DFT results

Formula & Space group & Functional & γ$_{surf}$ [J m⁻²] \\
\hline
Ba$_3$Mo$_4$Ir$_2$P$_6$(001) surface & I4/mmm & DFT (PBE) & 0.60 \\